We ran r2SCAN-D4//ωB97X-D3(BJ) on an intermediate in the gas-phase exchange of ligands between MoHCl3 and AlH3 to give MoH2Cl2 and AlH2Cl (2S + 1 = 3, old and new bonds coexisting) (remark: not checked against measurements) and found that its ΔH_298 with respect to the isolated reactants is -118.6 kJ/mol.
When interstitial C near the interface of SiO2 on 4H-SiC(11-20) (0.7 Å into the amorphous SiO2 from interface 2, bonded to 1 C + 1 O at charge +2, bonded to 1 C + 1 O + 1 Si at charge -2) is calculated with HSE06 (remark: one site in one model; one charge is only metastable; this method missed its lab check), the vertical (-2 → -1) level relative to the valence band maximum of 4H-SiC is 3.54 eV, the Franck-Condon relaxation energy in charge state -1 after the vertical transition from -2 is 0.59 eV and the mass-weighted atomic displacement on charge capture or emission, ΔQ (-1/-2) is 1.6 amu^½ Å.
We ran PBEsol on HSE06 geometries on a magnesium-for-boron substitution neighboring a magnesium-for-boron substitution in h-BN (at the measured lattice, charge -1, spin 1/2, about C1 symmetry, nucleus: N with 1 B at 1.38 Å and 2 Mg at 1.92 to 2.00 Å, with the most spin) (remark: this charge is never the stable one) and found that its ¹⁴N isotropic hyperfine coupling constant is 21.6 MHz, its axial part b of the ¹⁴N hyperfine interaction (A∥ = a_iso + 2b) is 33.0 MHz, its ¹⁴N nuclear quadrupole coupling constant is 3.34 MHz and its N↑ − N↓ in the atom's Voronoi cell is 0.678 electrons.
When antisite zinc on the gallium sublattice neighboring an oxygen-site vacancy in InGaZnO4 [P2/m] (Ga and Zn ordered in rows, charge 0, spin 1/2, on the O site with 2 Ga and 2 Zn at a mean 1.99 Å, about Cs symmetry, nucleus: O with 2 Ga at 1.87 to 1.95 Å and 2 Zn at 2.05 to 2.21 Å, 2.21 Å from the atom with the most spin, mean of 2 alike) is calculated with HSE06 (remark: this charge is never the stable one), the ¹⁷O isotropic hyperfine coupling constant is -57.3 MHz, the ¹⁷O anisotropic HFCC A_aniso (A∥ = A_iso + 2A_aniso) is -5.32 MHz, the N↑ − N↓ in the atom's Voronoi cell is 0.042 electrons, the s-orbital spin population in the atom's PAW sphere is 0.006 electrons and the atomic p spin population ρ_p (PAW sphere) is 0.024 electrons.
When one impact of a neutral 25 eV Ne atom on fluorinated (-111)-oriented surface of monoclinic-phase HfO2 with fluorine at 18.3 atoms per square nanometre (0° incidence, line of flight 1.14 Å from F located 1.0 Å above the top and 1.30 Å from Hf located 0.5 Å under the top, surface temperature 0 K, at the frame of greatest force on the projectile) is calculated with r2SCAN (remark: not checked against measurements; one trajectory, not a mean), the PE vs. resting slab + distant projectile is 5.60 eV.
We ran PBEsol on the band of the Si-O stretch of OH bonded to Si (mixed with the bend of OH bonded to Si; motion of the slab's own bonds; the lower in wavenumber of 2 such; 2 modes per cell) at the reacting site before the step O-H* + Ir(MeCp)(chd) → O-Ir(chd)* + MeCpH (chd = 1,3-cyclohexadiene) on Q³ α-cristobalite SiO2(101) surface (4.9 SiOH nm⁻²) (A_cell = 1.6 nm²) (remark: not checked against measurements; rough, from few k-points) and found that its integrated IR absorption intensity per cell, summed over both in-plane polarisations is 320 km/mol.
We ran r2SCAN+rVV10 on perovskite SrTiO3 with 2 Nd for Sr and 2 Al for Ti in 8 formula units (one quasi-random cell, stress-free, space group Cm) (remark: not checked against measurements) and found that its mean bond distance around Nd is 2.599 Å, its shortest Nd–X bond (X = any bonded atom) is 2.455 Å, its effective CN of Nd atoms is 10.3, its maximum displacement d_max of Nd from its ideal site is 0.19 Å, its mean bond distance around Sr is 2.697 Å and its shortest Sr–X bond (X = any bonded atom) is 2.509 Å.
We ran HSE06 on interstitial carbon neighboring interstitial carbon in 4H-SiC [P63mc] (lowest-energy configuration for each charge state) (remark: not checked against measurements) and found that its ΔE_form at ε_vol = -1.5% (hydrostatic), q = +1, E_F at VBM is 445 meV, its ΔE_form at ε_vol = +1.5% (hydrostatic), q = +1, E_F at VBM is -431 meV, its change in defect formation energy at -2% biaxial strain in the (001) plane for charge state +1, with the Fermi level at the VBM is 1597 meV, its change in defect formation energy at +2% biaxial strain in the (001) plane for charge state +1, with the Fermi level at the VBM is -1342 meV, its strain-induced shift in formation energy for the lowest-energy defect orientation, uniaxial stress along [100], -1% strain, q = +1, E_F = E_VBM is 113 meV and its strain-induced shift in formation energy for the lowest-energy defect orientation, uniaxial stress along [100], +1% strain, q = +1, E_F = E_VBM is -377 meV.
We ran r2SCAN on an O atom (bonded to 3 Ga at 1.82 to 1.90 Å) in amorphous gallium zinc oxide with an atomic Ga:Zn ratio of 5:1 (defect-free, melt-quenched sample 6) (remark: such values missed their lab check; a learned potential made the glass) and found that its ¹⁷O quadrupolar coupling constant C_Q is 5.08 MHz and its electric field gradient asymmetry parameter is 0.44.
When a lanthanum-for-aluminum substitution neighboring an yttrium-for-aluminum substitution in α-Al2O3 [R-3c] (charge +2, spin 1, about C1 symmetry, nucleus: O with 2 Al at 1.88 to 1.95 Å, 1 O at 2.14 Å, 1 La at 2.22 Å and 1 Y at 2.26 Å, 6.04 Å from the atom with the most spin) is calculated with PBEsol on HSE06 geometries, the ¹⁷O isotropic hyperfine coupling constant is -24.7 MHz, the ¹⁷O anisotropic HFCC A_aniso (A∥ = A_iso + 2A_aniso) is -27.8 MHz, the ¹⁷O nuclear quadrupole coupling e²Qq/h is -4.71 MHz and the N↑ − N↓ in the atom's Voronoi cell is 0.348 electrons.
We ran r2SCAN+rVV10 on the palladium interstitial in 2H-MoSe2 and found that its nearest-neighbour Pd–Se distance, charge state 0 is 2.32 Å.
When Si2Cl6 adsorbed on Co/Si-terminated CoSi(100) precovered with 2.6 CH2CHCH2 per nm² (1.17 nm² cell) is calculated with optB88-vdW//rev-vdW-DF2 (remark: the same calculation in rev-vdW-DF2 missed its lab check on clean surfaces; it may split as it lands), the energy of adsorption (negative = exothermic) is -1.62 eV.
We ran LC-ωPBE-D3(BJ)/SMD//B3LYP-D4 on water-induced Si–O bond scission in aqueous Si(GeH3)3-OH (a molecular model of SiGe) (pure water, 3 explicit water molecules added, via the associative pathway) (remark: this method missed its lab check) and found that its Gibbs free energy of association of the separated reactants into the reactant complex at 25 °C is 11.1 kJ/mol, its Gibbs energy of the addition intermediate at 25 °C measured from the isolated reactants is 90.6 kJ/mol and its ΔG(separated reactants → product complex) at 25 °C is 9.1 kJ/mol.
We ran rev-vdW-DF2 on the band of the bend of CH bonded to two C (mixed with the C-C stretch of CH bonded to two C; the highest in wavenumber of 7 such; one mode per cell) at the reacting site after the step Si-H* + CoCp2 → Si-C5H5* + CoH(C5H5) on (2×1)-reconstructed Si(100) surface with each dimer atom capped by a single H (A_cell = 1.2 nm²) (remark: not checked against measurements; the product may have lower forms) and found that its infrared band strength per cell for out-of-plane polarisation is 0.1 km/mol.
We ran B3LYP-D4/C-PCM with no outer waters on [In(CN)(H2O)5]²⁺(aq) (octahedral, singlet, ligand bound by 1 C; ligand, in any protonation state: cyanide) and found that its O–H bond length for the most positively charged H is 0.974 Å, its vibrational ZPE is 344.1 kJ/mol and its indium coordination number (CN) is 6.
We ran harmonic transition-state theory on RPBE//rev-vdW-DF2 on the dissociation of adsorbed O3 into adsorbed O2 and O on CO-precovered Ir(111) (7.8 CO per nm²) (lateral cell area: 1.03 nm²) (remark: the layer rearranges into a higher form than its reference, and a lower one may exist; an adsorbed state may be short-lived; it may split as it lands; no saddle, as the path falls straight to the products) and found that its log10 of the forward rate constant in s⁻¹ at 200 °C is 12.6, its log10 of the forward rate constant in s⁻¹ at 300 °C is 12.6 and its log10 of the forward rate constant in s⁻¹ at 400 °C is 12.7.
We ran rev-vdW-DF2 on Sc_Ir in IrAl(110) (Al/Ir-terminated, site depth 2.3 Å) (remark: this method missed its lab check on pure metals) and found that its Sc-for-Ir substitution energy vs. solid scandium and iridium is 0.21 eV and its energy change on moving the impurity to this site from an equivalent site 4.4 Å below the surface is -1.05 eV.
When a Zn atom (bonded to 5 O; 3.54 Å from the defect) at an O vacancy (charge +2; the missing O was bonded to 2 In, 1 Ga and 1 Zn; nearest metals Ga at 1.6 Å, Zn at 1.9 Å, In at 2.5 Å, In at 2.7 Å and In at 3.3 Å) in amorphous In-Ga-Zn oxide (In:Ga:Zn = 2:1:2) is calculated with r2SCAN (remark: not checked against measurements; a learned potential made the glass; includes a lasting rearrangement of the glass; without the cell's charged background, about 0.2 eV higher per unit of positive charge; with the core hole its sign may differ), the Zn 1s XPS binding energy shift (initial-state approximation) referenced to the mean of all Zn sites in the defect-free film is -0.33 eV and the initial-state Zn 1s core-level binding energy shift relative to the same atom in the defect-free structure is 0.16 eV.
When an O atom (bonded to 3 Ga at 1.84 to 1.90 Å) (the lower in coupling of 2 such) in amorphous Ga2O3 (defect-free, quenched sample 6) is calculated with r2SCAN (remark: such values missed their lab check; a learned potential made the glass), the ¹⁷O quadrupolar coupling constant C_Q is 4.65 MHz and the electric field gradient asymmetry parameter is 0.10.
When surface scission of the Co–CH3NC(CH3)NCH2 bond, Co(CH3NC(CH3)NCH2)* → Co* + CH3NC(CH3)NCH2*, on CoSi2(110) with mixed Co/Si termination is calculated with optB88-vdW//rev-vdW-DF2 (remark: the same calculation in rev-vdW-DF2 missed its lab check; an earlier saddle may be higher), the forward activation barrier from the adsorbed reactant is 0.34 eV.
When Al(Me-amd)I adsorbed on Al/Cu-terminated θ-CuAl2(101) (Me-amd: N,N'-dimethylacetamidinate) is calculated with optB88-vdW//rev-vdW-DF2 (remark: the same calculation in rev-vdW-DF2 missed its lab check), the formation energy referenced to solid Al and gas-phase CH4, NH3, HI and H2 is 0.74 eV.
We ran r2SCAN-D4//ωB97X-D3(BJ) on the gas-phase dissociation NbF5(PMe3) → NbF4(PMe3) + F (remark: not checked against measurements) and found that its bond dissociation energy (BDE) at 0 K is 5.61 eV.
We ran rev-vdW-DF2 on the reaction Sc(acac)3* → Sc(acac)2* + acac* on Al/Sc-terminated Al3Sc(111) precovered with 6.9 H per nm² (2.03 nm² cell, acac: acetylacetonate) (remark: the search may have missed a lower arrangement of the layer; DFT didn't follow the whole path) and found that its transition-state Sc–O bond length for the bond being broken is 2.96 Å, its imaginary frequency of the transition state (magnitude, rigid slab) is 83 cm-1, its transition-state net Bader charge of the adsorbate is -2.16 e and its ZPE(TS) − ZPE(reactant state) is -0.03 eV.
We ran rev-vdW-DF2 on HCOOH on Mo(110) with 2.7 preadsorbed CH2CHCH2 per nm² (lateral cell area: 1.12 nm²) (remark: this method missed its lab check on clean surfaces) and found that its energy of adsorption (negative = exothermic) is -1.51 eV and its E_ads − E_ads(clean surface), positive if weaker is 0.18 eV.
We ran rev-vdW-DF2 on the reaction cyclo[CH2CH2CHCHCHCHCHCH]* → cyclo[CH2CHCHCHCHCHCHCH]* + H* on Al/Cu-terminated η2-CuAl(001) (axes b < c < a) (remark: this method missed its lab check) and found that its forward activation barrier from the adsorbed reactant is 1.21 eV and its transition-state energy referenced to the vapour-phase reactant is -1.46 eV.
When Sr/Ta co-substituted Pca2₁ HfO2 (Sr on 3.12% of cation sites, Ta on 6.25% of cation sites) (unstressed, one Hf29Ta2SrO64 special quasi-random structure, single-domain, long axis labelled 1, positive 3 along the polarization relative to the fluorite parent phase) is calculated with LDA (remark: not checked against measurements), the elastic stiffness constant C11 is 413 GPa, the elastic stiffness constant C22 is 406 GPa, the elastic stiffness constant C33 is 385 GPa, the elastic stiffness constant C23 is 138 GPa, the elastic stiffness constant C13 is 131 GPa and the elastic stiffness constant C12 is 168 GPa.
We ran LDA on sphalerite-structure ZnS:Mg (16.7 at.% of cations) (zero pressure, one Zn40Mg8S48 SQS) (remark: not checked against measurements) and found that its unit-cell parameter a is 5.346 Å.
We ran ωB97X-D3(BJ) on the reactant complex of the gas-phase protolysis TaH3Cp2 + CH3SH → TaH3(CH3S)Cp + CpH (in the singlet electronic state) and found that its S − S(separated reactants) at 298 K and 1 bar is -139.2 J/(mol K) and its Hirshfeld partial charge summed over the first reactant's atoms is 0.00 e.
When Ag on Al's site in Al2SbAs [P-4m2] (an ordered alloy) is calculated with HSE06, the nearest-neighbour Ag–As distance, charge state 0 is 2.56 Å, the distance of the Ag atom from the lattice site, charge 0 is 0.14 Å, the nearest-neighbour Ag–As distance, charge state -1 is 2.56 Å, the distance of the Ag atom from the lattice site, charge -1 is 0.14 Å, the nearest-neighbour Ag–As distance, charge state -2 is 2.56 Å and the distance of the Ag atom from the lattice site, charge -2 is 0.14 Å.
When the reaction Sn(CF3COO)* + 3 F* → Sn vacancy + SnF3(CF3COO)(g) at a top Sn atom (originally bonded to 6 F) on SnF4(001) (1.65 nm² cell) is calculated with rev-vdW-DF2//r2SCAN+rVV10 (remark: not checked against measurements), the energy change on desorption of the etch product is 3.14 eV.
When gaseous HfBr (name: hafnium monobromide) is calculated with binary-encounter-Bethe (BEB) theory on Hartree-Fock orbitals with an ωB97M-V threshold (remark: not checked against measurements; its ionization threshold is unsure), the total cross section for ionization by electron impact at 8 eV is 0.418 Å², the total cross section for ionization by electron impact at 10 eV is 1.59 Å², the total cross section for ionization by electron impact at 12 eV is 2.66 Å² and the total cross section for ionization by electron impact at 15 eV is 4.66 Å².
We ran r2SCAN+rVV10 on the ligand transfer F* + BCl3 → Cl* + BFCl2, which hands Cl to a top Al atom (originally bonded to 5 F; already with 1 Cl in place of as many F) on 5-fold site of α-AlF3(01-12) (A = 1.92 nm² per surface cell) (remark: other bonds change too; the ligand ends on another atom) and found that its r(Cl-Al) in the product, atoms meant to bond is 3.67 Å.